Simulation summary

formula & symmetry & case & theory & remark & result \\
\hline
Mn$_2$O$_7$P$_2$ & #14 & (001) in-plane biaxial strain of +1.6%, no out-of-plane cell relaxation & DFT-LDA & not the ground state & magnetic moment per atom 0.91 Bohr magnetons per atom \\
Ga2NP & P3m1 & at 1.5 GPa & DFT-LDA & - & calculated energy gap 0.00 eV \\
FHTi$_2$ & #115 & - & MACE-MPA-0 (machine-learned potential) & doubtful: it relaxed to a cell whose proportions differ from the given one's by over 8% & average volume per atom 11.5 A^3/atom \\
Mg2PBr & P3m1 & -2.4% biaxial strain in the (0001) plane & DFT (PBE) & - & strain perpendicular to the (0001) plane 1.122 % \\